Simulation summary

* CaRh4P2 (No. 136): DFT-r2SCAN density of states at the Fermi energy 0.45 per eV per atom
* Ba2InO3Cl (P4/nmm): DFT-r2SCAN average QTAIM charge of Ba 1.56 e, average QTAIM charge of In 1.86 e, average QTAIM charge of O -1.39 e, average QTAIM charge of Cl -0.81 e